{"formula": "Mg15PdC8", "sg": "F-43m", "xc": "r²SCAN", "remark": "doubtful: the moment doesn't fit the electron count, so bands are partly filled on this k-mesh", "largest spin moment on one atom [μB]": 0.349}
{"formula": "HfMn", "sg": "Fd-3m", "case": "Ti substituting for Hf, 1 in 12", "xc": "PBEsol", "remark": "doubtful: two programs disagree under PBEsol", "largest spin moment on one atom [μB]": 0.614}
{"formula": "La4Ce2CoSn2", "sg": "Amm2", "xc": "r²SCAN", "largest spin moment on one atom [μB]": 0.859}
{"formula": "NdOBr", "sg": "P4/nmm", "xc": "PBEsol+SOC", "largest spin moment on one atom [μB]": 2.819, "largest orbital moment on one atom, in size [μB]": 2.257}
{"formula": "Cs2CaMnF6", "sg": "Fm-3m", "xc": "r2SCAN+rVV10", "largest spin moment on one atom [μB]": 4.442}
{"formula": "UIr2Ge2", "sg": "P4/nmm", "case": "(100) surface, 6.2 Å film", "xc": "LDA", "remark": "not the ground state; doubtful: the result may have an error that comes from the set-up or the analysis", "largest spin moment on one atom [μB]": 1.949}
{"formula": "Sr2SnO4", "sg": "Cmce", "case": "V substituting for Sr, 8.33% V", "xc": "PBEsol", "remark": "doubtful: two programs disagree under PBEsol", "largest spin moment on one atom [μB]": 1.917}
{"formula": "Cs2NaErF6", "sg": "I4/mmm", "case": "K substituting for Cs, 1 in 6", "xc": "HSE06", "remark": "not the ground state", "largest spin moment on one atom [μB]": 2.955}